Simulation summary

According to ωB97M-V/C-PCM//B3LYP-D4, the aqueous cleavage of the Si-N bond of Si(NHSiH3)2F-NHSiH3 (a cluster model of silicon nitride) by HF (3 further explicit waters, etchant at 1 mol/L, associative path) (remark: this method missed its lab check; the change with temperature is unreliable; ωB97M-V's Si-N barriers are far below those from measured etch rates) has a log10 of the Eyring rate per bond in s⁻¹ (80 °C, 1 mol/L of etchant) of 3.0.
At the ωB97M-V/C-PCM//B3LYP-D4 level, Ti-O bond breaking by HF₂⁻(aq) in TiO₂ modeled as a Ti(OH)₂F-OTi(OH)₃ cluster (microsolvated by 3 extra waters, 1 mol/L etchant, metal binds the entering ligand first) (remark: this method missed its lab check; the change with temperature is unreliable; the metal has fewer neighbors than in many solids, so may react far more easily than its film; the metal may hold too few waters; ωB97M-V's barriers on metals are below measured ones; forms with a further bridge, which can be much lower, were left out) shows a log10 of the Eyring rate per bond in s⁻¹ (80 °C, 1 mol/L of etchant) of 3.8.
According to LC-ωPBE-D3(BJ)/SMD//B3LYP-D4, the hydrolytic splitting of the B(OH)₂-OSi(OH)₃ cluster (borosilicate glass model) at its B-O linkage by H₃O⁺ in acidic aqueous solution (1 further explicit water, etchant at 1 mol/L, associative path) (remark: this method missed its lab check; the change with temperature is unreliable; with so few waters the separated reactants lie too high, so the etchant seems too reactive) has a log10 of the Eyring rate per bond in s⁻¹ (80 °C, 1 mol/L of etchant) of 0.5 and a log10 of the Eyring rate per bond in s⁻¹ (160 °C, 1 mol/L of etchant) of 1.3.
According to PBE0-D3(BJ)/SMD//B3LYP-D4, the SiH(OSiH₃)₂–OSiH₃ + HF/H₃O⁺ reaction in water (Si–O cleavage, cluster model of hydrogen silsesquioxane) (associative reaction path, 1 M etchant as a preformed complex, 3 added explicit waters) (remark: this method missed its lab check; the change with temperature is unreliable) has a log10 of the Eyring rate per bond in s⁻¹ (80 °C, 1 mol/L of preassociated etchant) of -0.7.
At the LC-ωPBE-D3(BJ)/SMD//B3LYP-D4 level, Ge-O bond cleavage in Ge(OH)₃-OH by HF₂⁻ in aqueous solution (3 additional explicit water molecules, 1 M etchant, associative mechanism) (remark: this method missed its lab check; the change with temperature is unreliable) shows a log10 of the Eyring rate per bond in s⁻¹ (80 °C, 1 mol/L of etchant) of 6.2.
According to ωB97M-V/C-PCM//B3LYP-D4, Si-O bond breaking by OH⁻(aq) in SiO₂ modeled as a Si(OSiH₃)₂F-OSiH₃ cluster (3 additional explicit water molecules, 1 M etchant, associative mechanism) (remark: this method missed its lab check; the change with temperature is unreliable) has a log10 of the Eyring rate per bond in s⁻¹ (80 °C, 1 mol/L of etchant) of 4.2.
According to LC-ωPBE-D3(BJ)/SMD//B3LYP-D4, HF attack on a Si(OH)₃-OSiH₃ cluster representing SiO₂ with Si–O bond rupture in aqueous medium (4 additional explicit water molecules, 1 M etchant, associative mechanism) (remark: this method missed its lab check; the change with temperature is unreliable) has a log10 of the Eyring rate per bond in s⁻¹ (80 °C, 1 mol/L of etchant) of 2.1.
According to PBE0-D3(BJ)/SMD//B3LYP-D4, the reaction GeH₂F-GeH₃ + OH⁻ (Ge-Ge cleavage, aqueous, Ge cluster model) (3 additional explicit water molecules, 1 M etchant, associative mechanism) (remark: this method missed its lab check; the change with temperature is unreliable; ωB97M-V's barriers for Ge and SiGe are far above those from measured etch rates) has a log10 of the Eyring rate per bond in s⁻¹ (80 °C, 1 mol/L of etchant) of 0.3.
According to LC-ωPBE-D3(BJ)/SMD//B3LYP-D4, the aqueous cleavage of the Si-O bond of Si(C3H7)(OH)2-OSiH3 (a cluster model of a low-k film or a silane's monolayer) by water (helped by H3PO4) (3 additional explicit water molecules, 1 M etchant, associative mechanism) (remark: this method missed its lab check; the change with temperature is unreliable) has a log10 of the Eyring rate per bond in s⁻¹ (80 °C, 1 mol/L of etchant) of -2.2 and a log10 of the Eyring rate per bond in s⁻¹ (160 °C, 1 mol/L of etchant) of -1.4.
At the r2SCAN-D4/SMD//B3LYP-D4 level, Si–N bond cleavage by aqueous HF₂⁻ in the silicon nitride cluster model Si(OH)₃-NHSiH₃ (3 additional explicit water molecules, 1 M etchant, associative mechanism) (remark: this method missed its lab check; the change with temperature is unreliable; ωB97M-V's Si-N barriers are far below those from measured etch rates) shows a log10 of the Eyring rate per bond in s⁻¹ (80 °C, 1 mol/L of etchant) of 5.3.
At the DLPNO-CCSD(T)/CBS//B3LYP-D4 plus ωB97M-V/SMD solvation level, the oxidation of the Si–H bond in the SiGe cluster model SiH(GeH₃)F–H by HO₂⁻ in water (multistep oxidation in 1 M etchant with 3 extra explicit solvent waters) (remark: this method missed its lab check; the change with temperature is unreliable) shows a log10 of the Eyring rate per bond in s⁻¹ (80 °C, 1 mol/L of etchant) of 4.9.
At the r2SCAN-D4/SMD//B3LYP-D4 level, H₃PO₄ attack on a Ga(OH)₂(H₂O)-AsH₂ cluster representing GaAs with Ga–As bond rupture in aqueous medium (microsolvated by 3 extra waters, 1 mol/L etchant, metal binds the entering ligand first) (remark: this method missed its lab check; the change with temperature is unreliable; the metal has fewer neighbors than in many solids, so may react far more easily than its film; the metal may hold too few waters; ωB97M-V's barriers on metals are below measured ones) shows a log10 of the Eyring rate per bond in s⁻¹ (80 °C, 1 mol/L of etchant) of 4.1 and a log10 of the Eyring rate per bond in s⁻¹ (160 °C, 1 mol/L of etchant) of 5.7.
According to ωB97M-V/C-PCM//B3LYP-D4, the aqueous cleavage of the Hf-O bond of Hf(OH)3-OAl(OH)2(H2O) (a cluster model of doped or mixed HfO2) by acid hydrolysis with H3O⁺ (with 3 extra water molecules treated explicitly, 1 mol L⁻¹ etchant, via hydrolysis) (remark: this method missed its lab check; the change with temperature is unreliable; the metal has fewer neighbors than in many solids, so may react far more easily than its film; the metal may hold too few waters; ωB97M-V's barriers on metals are below measured ones; forms with a further bridge, which can be much lower, were left out) has a log10 of the Eyring rate per bond in s⁻¹ (80 °C, 1 mol/L of etchant) of 4.8 and a log10 of the Eyring rate per bond in s⁻¹ (160 °C, 1 mol/L of etchant) of 6.1.
According to LC-ωPBE-D3(BJ)/SMD//B3LYP-D4, the aqueous cleavage of the Si-Si bond of SiH3-SiH3 (a cluster model of silicon) by water (3 further explicit waters, in pure water, direct path with no adduct) (remark: this method missed its lab check; the change with temperature is unreliable) has a log10 of the Eyring rate per bond in s⁻¹ (80 °C, in pure water) of -9.3 and a log10 of the Eyring rate per bond in s⁻¹ (160 °C, in pure water) of -6.5.
At the LC-ωPBE-D3(BJ)/SMD//B3LYP-D4 level, the aqueous cleavage of the Si-C bond of Si(OH)3-CH3 (a cluster model of a low-k organosilicate) by HF2⁻ (3 further explicit waters, etchant at 1 mol/L, associative path) (remark: this method missed its lab check; the change with temperature is unreliable; B3LYP-D4 and ωB97M-V disagree, so the saddle may be misplaced) shows a log10 of the Eyring rate per bond in s⁻¹ (80 °C, 1 mol/L of etchant) of -12.0.
At the PBE0-D3(BJ)/SMD//B3LYP-D4 level, Si–N bond cleavage by aqueous H₂F₃⁻ in the silicon nitride cluster model Si(NHSiH₃)₃-NH₂ (3 additional explicit water molecules, 1 M etchant, associative mechanism) (remark: this method missed its lab check; the change with temperature is unreliable; ωB97M-V's Si-N barriers are far below those from measured etch rates) shows a log10 of the Eyring rate per bond in s⁻¹ (80 °C, 1 mol/L of etchant) of 7.1.